Simulation summary

Rb3SbTe3 (R3m) / DFT-HSE06 / conduction-band effective mass 0.55 mₑ
Rb2AgCuTe2 (#187) / DFT-PBEsol / conduction-band effective mass 0.07 mₑ